First-principles data

r2SCAN+rVV10 predicts that a free-standing HfO2 slab (parent phase: polar orthorhombic Pca21, orientation: (111), cation layers: 8) (polar axis along c, 4 H2O adsorbed on each surface per 45 Å² cell) (remark: not checked against measurements) has a percent change in the distance between cation planes 1 and 2 with respect to the bulk (counting from the positively polarized surface) of 0.9 %, a percent change in the distance between cation planes 2 and 3 with respect to the bulk (counting from the positively polarized surface) of 0.8 %, a percent change in the distance between cation planes 3 and 4 with respect to the bulk (counting from the positively polarized surface) of 0.7 %, a percent change in the distance between cation planes 4 and 5 with respect to the bulk (counting from the positively polarized surface) of 0.7 %, a percent change in the distance between cation planes 5 and 6 with respect to the bulk (counting from the positively polarized surface) of 0.8 % and a percent change in the distance between cation planes 6 and 7 with respect to the bulk (counting from the positively polarized surface) of 0.7 %.